Simulation summary

1. rutile germanium(IV) oxide (space group No. 136), As_Ge–As_Ge center, charge +1, spin 1/2, about C2v symmetry, nucleus: Ge with 6 O at 1.85 to 1.92 Å, 2.87 Å from the atom with the most spin: HSE (remark: this charge is never the stable one; the isotropic part lacks core polarization) isotropic hyperfine coupling A_iso of the ⁷³Ge nucleus -22.3 MHz, ⁷³Ge dipolar hyperfine constant T (A∥ = a_iso + 2T) -0.06 MHz
2. attack by two HF(aq) on the SiN_x model cluster Si(NH2)(OH)2-N(SiH3)2 with rupture of the Si–N bond, 3 further explicit waters, etchant at 1 mol/L, its parts already together, associative path: B3LYP-D4/C-PCM (remark: this method missed its lab check; probably overstates the barrier, as another protonated group would leave first; ωB97M-V's Si-N barriers are far below those from measured etch rates) Gibbs free energy increase at 25 °C between the two points that define the ωB97M-V barrier 32.0 kJ/mol